Computed values

Q: What does r2SCAN+rVV10 give for MnSnTaS₆ (P3m1)?
A: The density ρ is 4.968 g/cm³, the average nearest-neighbour interatomic distance is 2.460 Å, the a-axis length is 3.476 Å, the c-axis length is 17.47 Å and the ⟨d⟩ from the Mn site to its 6 NNs is 2.370 Å.

Task: estimate the HSE result for Sc₃Ga₂Al₂N₇ (R3̄m).
Answer: density ρ 5.131 g/cm³, average nearest-neighbour interatomic distance 2.132 Å, a-axis length 3.034 Å, c-axis length 51.93 Å and ⟨d⟩ from the Ga site to its 6 NNs 2.132 Å

Task: estimate the r²SCAN result for Ga₂Al₂As₃P (R3m).
Answer: density ρ 4.201 g/cm³, average nearest-neighbour interatomic distance 2.420 Å, a-axis length 3.974 Å, c-axis length 38.93 Å and ⟨d⟩ from the P site to its 4 NNs 2.402 Å

Q: What does GGA-PBEsol give for CuNbVO₆ (P1)?
A: The density ρ is 4.217 g/cm³, the average nearest-neighbour interatomic distance is 1.793 Å, the a-axis length is 3.713 Å, the unit-cell edge length b is 4.982 Å, the c-axis length is 6.836 Å and the average distance from V to its 5 nearest neighbors is 1.834 Å.

Q: What does r²SCAN give for AlAs (aluminium arsenide) ((001) plane strained biaxially by -1.5%)?
A: The density ρ is 3.761 g/cm³, the average nearest-neighbour interatomic distance is 2.445 Å, the smallest first-neighbour distance of arsenic is 2.445 Å, the longest As–neighbour distance in the first coordination sphere is 2.445 Å and the lattice strain perpendicular to the (001) planes is 1.407 %.
When unstrained AlAs (F-43m) is measured, the density is 3.7 g/cm³.

Task: estimate the r²SCAN result for Zr₂MnTi₃Nb₃Au₃ (Cmm2).
Answer: density ρ 9.660 g/cm³, average nearest-neighbour interatomic distance 2.793 Å, a-axis length 4.703 Å, unit-cell edge length b 14.19 Å, c-axis length 6.442 Å and average distance from Mn to its 14 nearest neighbors 3.053 Å

Q: What does r²SCAN give for BaGa2Sb (P4mm)?
A: The density ρ is 5.525 g/cm³, the average nearest-neighbour interatomic distance is 3.037 Å, the a-axis length is 4.339 Å, the c-axis length is 6.361 Å and the ⟨d⟩ from the Ga site to its 6 NNs is 3.006 Å.

Task: estimate the r²SCAN result for SrLiZn2Ga (Imm2).
Answer: density ρ 4.633 g/cm³, average nearest-neighbour interatomic distance 2.708 Å, a-axis length 4.465 Å, unit-cell edge length b 4.507 Å, c-axis length 10.51 Å and ⟨d⟩ from the Li site to its 5 NNs 2.654 Å

Q: What does r²SCAN give for Pb₂CdS₂Se (I4/mmm)?
A: The density ρ is 7.250 g/cm³, the average nearest-neighbour interatomic distance is 2.796 Å, the a-axis length is 4.180 Å, the c-axis length is 17.56 Å and the ⟨d⟩ from the Cd site to its 6 NNs is 2.866 Å.

Q: What does r2SCAN+D3(BJ) give for TiTe2Se (P21/m)?
A: The density ρ is 6.443 g/cm³, the average nearest-neighbour interatomic distance is 2.672 Å, the a-axis length is 5.560 Å, the unit-cell edge length b is 3.659 Å, the c-axis length is 9.860 Å and the β angle of the conventional unit cell is 101.0 °.

Task: estimate the r²SCAN result for Ga2BSb3 (Imm2).
Answer: density ρ 5.739 g/cm³, average nearest-neighbour interatomic distance 2.415 Å, a-axis length 4.102 Å, unit-cell edge length b 12.36 Å, c-axis length 5.884 Å and avg. 1NN shell distance (Sb site) 2.446 Å

Task: estimate the r²SCAN result for LaZnN (P4₂/mmc).
Answer: density ρ 6.623 g/cm³, average nearest-neighbour interatomic distance 2.189 Å, a-axis length 3.918 Å, c-axis length 7.130 Å and ⟨d⟩ from the Zn site to its 2 NNs 1.959 Å

Q: What does r²SCAN give for Cu₃TaS₂Te₂ (Cmm2)?
A: The density ρ is 6.091 g/cm³, the average nearest-neighbour interatomic distance is 2.396 Å, the a-axis length is 7.976 Å, the unit-cell edge length b is 8.299 Å, the c-axis length is 5.691 Å and the ⟨d⟩ from the Ta site to its 2 NNs is 2.305 Å.

Q: What does r²SCAN give for InSe (Pnnm)?
A: The density ρ is 5.812 g/cm³, the average nearest-neighbour interatomic distance is 2.649 Å, the a-axis length is 4.843 Å, the unit-cell edge length b is 11.05 Å, the c-axis length is 4.140 Å and the ⟨d⟩ from the Se site to its 3 NNs is 2.676 Å.
Experimentally, InSe (phase not stated) has a density of 5.55 g/cm³.

Q: What does r²SCAN give for BaCu2O4 (I41/a)?
A: The density ρ is 5.868 g/cm³, the average nearest-neighbour interatomic distance is 1.957 Å, the a-axis length is 6.270 Å, the c-axis length is 9.457 Å and the ⟨d⟩ from the Ba site to its 8 NNs is 2.729 Å.

Q: What does r²SCAN give for Ag₂LaYSe₄ (P2/m)?
A: The density ρ is 6.257 g/cm³, the average nearest-neighbour interatomic distance is 2.907 Å, the a-axis length is 6.851 Å, the unit-cell edge length b is 4.270 Å, the c-axis length is 7.415 Å and the β angle of the conventional unit cell is 111.7 °.

Task: estimate the r²SCAN result for Cd4Be2STe5 (P3m1).
Answer: density ρ 5.329 g/cm³, average nearest-neighbour interatomic distance 2.614 Å, a-axis length 4.338 Å, c-axis length 21.75 Å and ⟨d⟩ from the Be site to its 4 NNs 2.539 Å

Task: estimate the GGA-PBEsol result for MnFe₃Al₆ (Amm2).
Answer: density ρ 5.205 g/cm³, average nearest-neighbour interatomic distance 2.434 Å, a-axis length 4.145 Å, unit-cell edge length b 4.145 Å, c-axis length 14.28 Å and average distance from Fe to its 8 nearest neighbors 2.469 Å

Task: estimate the r²SCAN result for Hf3CN2 (Immm).
Answer: density ρ 13.39 g/cm³, average nearest-neighbour interatomic distance 2.270 Å, a-axis length 3.230 Å, unit-cell edge length b 4.556 Å, c-axis length 9.704 Å and ⟨d⟩ from the Hf site to its 6 NNs 2.283 Å

Q: What does r2SCAN+D3(BJ) give for Hf₂TaVS₄Se₄ (C2/m)?
A: The density ρ is 6.418 g/cm³, the average nearest-neighbour interatomic distance is 2.507 Å, the a-axis length is 12.04 Å, the unit-cell edge length b is 7.164 Å, the c-axis length is 8.583 Å and the β angle of the conventional unit cell is 133.8 °.

Q: What does r²SCAN give for Sc₂AlTl (Fm3̄m)?
A: The density ρ is 6.267 g/cm³, the average nearest-neighbour interatomic distance is 3.024 Å, the a-axis length is 6.983 Å and the ⟨d⟩ from the Tl site to its 8 NNs is 3.024 Å.

Q: What does HSE give for Ba₂ScTaO₆ (C2/m)?
A: The density ρ is 7.115 g/cm³, the average nearest-neighbour interatomic distance is 2.189 Å, the a-axis length is 10.08 Å, the unit-cell edge length b is 5.817 Å, the c-axis length is 5.818 Å and the β angle of the conventional unit cell is 125.3 °.

Task: estimate the r²SCAN result for Mg₃Ir₂RhSn₃ (P6̄2m).
Answer: density ρ 9.460 g/cm³, average nearest-neighbour interatomic distance 2.755 Å, a-axis length 7.538 Å, c-axis length 3.269 Å and ⟨d⟩ from the Sn site to its 12 NNs 2.969 Å

Task: estimate the r²SCAN result for Ba₂Zn₂Al (Immm).
Answer: density ρ 4.737 g/cm³, average nearest-neighbour interatomic distance 2.958 Å, a-axis length 4.501 Å, unit-cell edge length b 6.449 Å, c-axis length 10.45 Å and ⟨d⟩ from the Ba site to its 15 NNs 3.819 Å

Q: What does r²SCAN give for WNb₂C₃ (Cm)?
A: The density ρ is 10.04 g/cm³, the average nearest-neighbour interatomic distance is 2.215 Å, the a-axis length is 7.686 Å, the unit-cell edge length b is 3.000 Å, the c-axis length is 5.977 Å and the β angle of the conventional unit cell is 103.3 °.

Q: What does r²SCAN give for Au₄SnIn (Cmmm)?
A: The density ρ is 14.29 g/cm³, the average nearest-neighbour interatomic distance is 2.788 Å, the a-axis length is 5.437 Å, the unit-cell edge length b is 8.402 Å, the c-axis length is 5.198 Å and the ⟨d⟩ from the Sn site to its 12 NNs is 3.100 Å.

Task: estimate the r²SCAN result for CsRbLiBi (P2₁/m).
Answer: density ρ 4.147 g/cm³, average nearest-neighbour interatomic distance 3.305 Å, a-axis length 6.949 Å, unit-cell edge length b 6.687 Å, c-axis length 7.737 Å and β angle of the conventional unit cell 104.7 °

Task: estimate the r²SCAN result for Cs₂BaCl₂Br₂ (I4/mmm).
Answer: density ρ 3.239 g/cm³, average nearest-neighbour interatomic distance 3.183 Å, a-axis length 5.928 Å, c-axis length 18.50 Å and ⟨d⟩ from the Ba site to its 6 NNs 3.032 Å

Q: What does r²SCAN give for MgCuInS₃ (Cm)?
A: The density ρ is 3.808 g/cm³, the average nearest-neighbour interatomic distance is 2.360 Å, the a-axis length is 13.09 Å, the unit-cell edge length b is 3.970 Å, the c-axis length is 5.529 Å and the β angle of the conventional unit cell is 114.9 °.

Q: What does r²SCAN give for Na₂LaBiTe₂S₂ (P2/m)?
A: The density ρ is 4.942 g/cm³, the average nearest-neighbour interatomic distance is 2.971 Å, the a-axis length is 7.580 Å, the unit-cell edge length b is 4.346 Å, the c-axis length is 7.735 Å and the β angle of the conventional unit cell is 109.9 °.

Task: estimate the r²SCAN result for CdHgZn₅Se₇ (R3m).
Answer: density ρ 5.783 g/cm³, average nearest-neighbour interatomic distance 2.477 Å, a-axis length 4.091 Å, c-axis length 70.90 Å and ⟨d⟩ from the Se site to its 4 NNs 2.517 Å

Task: estimate the r2SCAN+rVV10 result for WF3 (C2/m).
Answer: density ρ 8.633 g/cm³, average nearest-neighbour interatomic distance 2.053 Å, a-axis length 4.538 Å, unit-cell edge length b 7.855 Å, c-axis length 5.426 Å and β angle of the conventional unit cell 106.7 °